Computed values

We ran HSE06 hybrid DFT on cubic ZnSe(100) deposited on cubic GaP(100), lattice match 2 (remark: this method missed its lab check) and found that its conduction offset (film less substrate) is 0.01 eV.
We ran r2SCAN+rVV10 with HSE06 band edges on cubic BAs(110) deposited on cubic BeS(110) (remark: this method missed its lab check) and found that its conduction offset (film less substrate) is 0.24 eV.
We ran r2SCAN+rVV10 with dielectric-dependent hybrid r2SCAN band edges on cubic InAs(110) deposited on cubic AlSb(110) (remark: this method missed its lab check) and found that its conduction offset (film less substrate) is -1.53 eV. Experimentally, the interface of AlSb with InAs has a conduction band offset of 1.35 eV (AlSb's edge is the higher, InAs Gamma minimum to AlSb X minima).
When cubic GaP(110) deposited on tetragonal CuInS₂(110) is calculated with r2SCAN+rVV10 with HSE06 band edges (remark: this method missed its lab check), the conduction offset (film less substrate) is 1.07 eV.
When zinc-blende BeTe(110) deposited on cubic GaAs(110) is calculated with r2SCAN+rVV10 with dielectric-dependent hybrid r2SCAN band edges (remark: this method missed its lab check), the conduction offset (film less substrate) is 0.98 eV.
We ran r2SCAN+rVV10 with HSE06 band edges on hexagonal GaN(11-20) deposited on rhombohedral Bi₂Te₃(0001) (remark: this method missed its lab check) and found that its conduction offset (film less substrate) is 2.34 eV.
We ran r2SCAN+rVV10 with HSE06 band edges on cubic GaAs(110) deposited on cubic GaP(110) (remark: this method missed its lab check) and found that its conduction offset (film less substrate) is -0.30 eV.
When cubic AlAs(100) deposited on cubic GaAs(100), lattice match 2 is calculated with r2SCAN+rVV10 (remark: this method missed its lab check), the conduction offset (film less substrate) is 0.20 eV. In experiments on the interface of GaAs with AlAs, the conduction band offset is 0.29 eV (AlAs's edge is the higher, 300 K).